{"formula": "perovskite BaTiO3 with 1 Ca for Ba and 1 Hf for Ti in 8 formula units", "case": "one quasi-random cell, stress-free", "xc": "r2SCAN+rVV10", "remark": "not checked against measurements", "energy of formation from the perovskites, 0.875 BaTiO₃ + 0.125 CaHfO₃ [meV per formula unit]": 53.8}